formula & case & method & d$_{avg}$ of the bonds involved in the stretching mode [angstrom] \\
\hline
otherwise bare Si(001)-2×1 & band of the symmetric Ge-Si stretch of SiH2 bonded to two Ge (one mode per cell) at the reacting site before the step SiH2* → SiH* + H* (bridging neighbouring atoms of two dimers in one row (Ge and Ge)), cell area 2.4 nm² & rev-vdW-DF2 & 2.465 \\